DFT-PBEsol predicts that a (010) slab of Ga3Al2As4Sb in Imm2, #44 (8.3 Å slab) has an E_vac − E_CBM of 4.0 eV.

WC gives the (110) surface of SnS2 in I-42d (7.8 Å film) an E_vac − E_CBM of 4.9 eV. Experimentally, SnS2 (P-3m1) has an electron affinity of 4.24 eV.

DFT-PBEsol gives the (0001) surface of Y2O3 in R-3c (10.0 Å film) an E_vac − E_CBM of 1.1 eV. Measurements on Y2O3 (Ia-3) find an electron affinity of 1.84 eV.

DFT (LDA) predicts that a (11-20) slab of BeZn2S3 in P3m1, #156 (5.5 Å slab) has an E_vac − E_CBM of 4.1 eV.